ZrCo3B2 in R-3m (r2SCAN structure) was studied in r²SCAN + Boltzmann transport with a constant relaxation time (remark: this method missed its lab check on Hall coefficients for a constant mean free path; so anisotropic that a polycrystal's value can lie far from the mean), where its ordinary RH (B ∥ a, B → 0, 295 K) equals 3.61 ×10⁻¹⁰ m³/C, its ordinary part of the weak-field Hall coefficient at 295 K for H//c (RH < 0 if electron-like) equals -2.99 ×10⁻¹⁰ m³/C and its directionally averaged low-field Hall coefficient R0 at T = 295 K equals 1.41 ×10⁻¹⁰ m³/C. BaZn2Si2 in I4/mmm (r2SCAN structure) was studied in r²SCAN + spin-orbit coupling + Boltzmann transport with a constant relaxation time (remark: the same calculation in r2SCAN missed its lab check on Hall coefficients for a constant mean free path; a component's sign depends on the scattering that is assumed), where its ordinary RH (B ∥ a, B → 0, 295 K) equals 5.81 ×10⁻¹⁰ m³/C, its ordinary part of the weak-field Hall coefficient at 295 K for H//c (RH < 0 if electron-like) equals -1.66 ×10⁻¹⁰ m³/C and its directionally averaged low-field Hall coefficient R0 at T = 295 K equals 3.32 ×10⁻¹⁰ m³/C. Within r²SCAN + Boltzmann transport with a constant relaxation time, nickel monoboride in Cmcm (r2SCAN structure, axes a < c < b) (remark: this method missed its lab check on Hall coefficients for a constant mean free path) is found to have an ordinary RH (B ∥ a, B → 0, 295 K) of 0.486 ×10⁻¹⁰ m³/C, an ordinary RH (B ∥ b, B → 0, 295 K) of 3.20 ×10⁻¹⁰ m³/C, an ordinary part of the weak-field Hall coefficient at 295 K for H//c (RH < 0 if electron-like) of 1.68 ×10⁻¹⁰ m³/C and a directionally averaged low-field Hall coefficient R0 at T = 295 K of 1.79 ×10⁻¹⁰ m³/C. Zr5GeSb3 in P6_3/mcm (r2SCAN structure) was studied in PBEsol + Boltzmann transport with a constant relaxation time (remark: the same calculation in r2SCAN missed its lab check on Hall coefficients for a constant mean free path), where its ordinary RH (B ∥ a, B → 0, 295 K) equals -24.3 ×10⁻¹⁰ m³/C, its ordinary part of the weak-field Hall coefficient at 295 K for H//c (RH < 0 if electron-like) equals -11.7 ×10⁻¹⁰ m³/C and its directionally averaged low-field Hall coefficient R0 at T = 295 K equals -20.1 ×10⁻¹⁰ m³/C. Within LAK + Boltzmann transport with a constant mean free path, CaNi4Sn2 in I4/mcm (r2SCAN structure) (remark: the same calculation in r2SCAN missed its lab check; so anisotropic that a polycrystal's value can lie far from the mean) is found to have an ordinary RH (B ∥ a, B → 0, 295 K) of -2.09 ×10⁻¹⁰ m³/C, an ordinary part of the weak-field Hall coefficient at 295 K for H//c (RH < 0 if electron-like) of -4.55 ×10⁻¹⁰ m³/C and a directionally averaged low-field Hall coefficient R0 at T = 295 K of -2.91 ×10⁻¹⁰ m³/C. Pd2Sn in Pnma (r2SCAN structure, axes b < a < c) was studied in r²SCAN + Boltzmann transport with a constant relaxation time (remark: this method missed its lab check on Hall coefficients for a constant mean free path; a component's sign depends on the scattering that is assumed), where its ordinary RH (B ∥ a, B → 0, 295 K) equals 0.741 ×10⁻¹⁰ m³/C, its ordinary RH (B ∥ b, B → 0, 295 K) equals -3.04 ×10⁻¹⁰ m³/C, its ordinary part of the weak-field Hall coefficient at 295 K for H//c (RH < 0 if electron-like) equals 1.84 ×10⁻¹⁰ m³/C and its directionally averaged low-field Hall coefficient R0 at T = 295 K equals -0.153 ×10⁻¹⁰ m³/C. Within LAK + Boltzmann transport with a constant relaxation time, LaNi5P3 in Cmcm (r2SCAN structure, axes a < c < b) (remark: the same calculation in r2SCAN missed its lab check on Hall coefficients for a constant mean free path) is found to have an ordinary RH (B ∥ a, B → 0, 295 K) of 3.37 ×10⁻¹⁰ m³/C, an ordinary RH (B ∥ b, B → 0, 295 K) of 0.076 ×10⁻¹⁰ m³/C, an ordinary part of the weak-field Hall coefficient at 295 K for H//c (RH < 0 if electron-like) of 3.20 ×10⁻¹⁰ m³/C and a directionally averaged low-field Hall coefficient R0 at T = 295 K of 2.22 ×10⁻¹⁰ m³/C. MoAl12 in Im-3 (r2SCAN structure) was studied in HSE06 + Boltzmann transport with a constant relaxation time (remark: the same calculation in r2SCAN missed its lab check on Hall coefficients for a constant mean free path), where its ordinary RH at 295 K (low-field limit, negative if electron-like) equals -5.16 ×10⁻¹⁰ m³/C.